MACE-MPA-0 (machine-learned potential) gives cubic double perovskite strontium chromium rhenium oxide (+1% (001) biaxial strain) a volume of 12.6 Å³/atom.